{"compound": "Ta3Mn3YGe6", "space_group": "P6mm", "method": "PET-OMat-S (machine-learned potential)", "single-crystal elastic constant C44 [GPa]": 76.73, "isotropic Poisson ratio (VRH)": 0.237, "speed of sound (longitudinal, polycrystalline) [km s⁻¹]": 4.968, "isotropic aggregate VS [km s⁻¹]": 2.916, "ΘD (elastic) [K]": 375.8}
{"compound": "In2PSb", "space_group": "R3m", "method": "DFT (PBEsol)", "length of lattice vector a [Å]": 4.366, "c [Å]": 21.52, "theoretical density [g/cm^3]": 5.363, "average distance from each atom to its closest neighbor [Å]": 2.613}